{"compound": "an isolated pair of neutral Re and Os atoms", "system": "lowest electronic state found, head-on collision, by centre-of-mass energy", "method": "scalar-relativistic PBE0", "remark": "not checked against measurements; lacks spin-orbit coupling, which matters here", "minimum interatomic separation R_min in a collision at 1 eV [Å]": 1.729, "minimum interatomic separation R_min in a collision at 3 eV [Å]": 1.680, "minimum interatomic separation R_min in a collision at 10 eV [Å]": 1.572, "minimum interatomic separation R_min in a collision at 30 eV [Å]": 1.416, "minimum interatomic separation R_min in a collision at 100 eV [Å]": 1.203}